Simulation summary

Al3BAs3Sb (space group P3m1, No. 156), constrained to the Al3BP3Sb lattice by DFT (PBEsol) => N(E) within ~0.2 eV of EF 0.130 states/eV per atom
V5Ni intermetallic (space group P2/m, No. 10), +1.5% equibiaxial strain in (001), other strain components zero by PET-OMat-S (machine-learned potential) => lowest optical phonon frequency at Γ (imaginary shown as negative) 141.3 cm^-1
RbHgGaF6 (rubidium mercury gallium fluoride) (space group P312, No. 149) by hybrid DFT (HSE06) => V/N 19 Å³ per atom
Cu2MgSiS3Te (space group Cm, No. 8) by DFT (r2SCAN) (remark: doubtful) => hole effective mass mh* harmonically averaged over directions 0.851 m_e
Ba4PBiO (space group I4mm, No. 107) by TASK => me* 0.32 m_e
CsI2 (cesium iodide) (space group C2/m, No. 12), (100) biaxial strain, ε = -1% by hybrid DFT (HSE06) => calculated minimum direct band gap 2.333 eV
ordered AlP0.8Sb0.2 (space group R3m, No. 160) by DFT (PBEsol) (remark: without LO-TO splitting) => top zone-centre optical mode 443 cm^-1
RbKMgH4 (rubidium potassium magnesium hydride) (space group I4mm, No. 107) by PET-OMAD-S (machine-learned potential) => lowest optical phonon frequency at Γ (imaginary shown as negative) 89.85 cm^-1
CaSnSe2 (calcium tin selenide) (space group R-3m, No. 166) by DFT (PBEsol) => C33 85.28 GPa, C44 44.41 GPa, Voigt-Reuss-Hill Poisson ratio ν_VRH 0.263, longitudinal sound velocity vl (polycrystalline) 4.323 km s⁻¹, polycrystalline transverse sound velocity 2.451 km s⁻¹, θD from elastic constants 272.9 K
Ru2Co2Ni (space group P2/m) by DFT (PBEsol) => V/N 12 Å³ per atom
Mo4Al intermetallic (space group I4/m, No. 87) by DFT (PBEsol) => enthalpy of formation -0.1 eV per atom
AgAl4 intermetallic (space group R-3m, No. 166) by OFR2 => V/N 16 Å³ per atom